| Formula | System | Method | Remark | Infrared intensity gained (per cell, as that of one line of the same height) [km/mol] |
|---|---|---|---|---|
| otherwise hydrogen-covered silicon (110) face | gain peak (mostly the Si-H stretch of SiH3 bonded to Si) in the infrared difference spectrum (after less before, reacting groups only, field normal to the surface, 20 cm-1 line width) of the step Si2H6(g) → Si2H5* + H* (at two bonded surface atoms (bare Si and bare Ge)), in-plane cell area of 1.3 nm² | r2SCAN+rVV10 | not checked against measurements; the product may have lower forms | 64 |
| (101)-oriented alpha-cristobalite SiO2 with 4.9 Q3 Si-OH surface sites per nm² | gain peak (mostly the O-H stretch of OH bonded to Si) in the infrared difference spectrum (after less before, reacting groups only, field normal to the surface, 20 cm-1 line width) of the step In-O-H* + HfCl4 → In-O-HfCl3* + HCl (earlier: InMe3 binds at O-H and loses Me as CH4, then H2O replaces the grafted group's Me with OH, releasing CH4 (twice)), in-plane cell area of 1.6 nm² | r2SCAN+rVV10 | not checked against measurements; the product may have lower forms | 20 |
| α-Al2O3(0001) (hydroxylated, bridging OH: 15.3 nm⁻²) | gain peak (mostly the antisymmetric C-H stretch of CH3 bonded to C) in the infrared difference spectrum (after less before, reacting groups only, field normal to the surface, 20 cm-1 line width) of the step Ru(dmbd)(CO)3 → Ru(dmbd)(CO)2* + CO (dmbd = 2,3-dimethylbutadiene), in-plane cell area of 1.4 nm² | r2SCAN+rVV10 | not checked against measurements; the product may have lower forms | 6.6 |
| clean Ru(0001) | gain peak (mostly the umbrella of CH3 bonded to Si; the higher in wavenumber of 2 such) in the infrared difference spectrum (after less before, reacting groups only, field normal to the surface, 20 cm-1 line width) of the step SiMe3* → SiMe2* + Me* (earlier: SiMe3(NMe2) dissociates at its bond to NMe2), in-plane cell area of 1.0 nm² | r2SCAN+rVV10 | not checked against measurements; the product may have lower forms | 3.2 |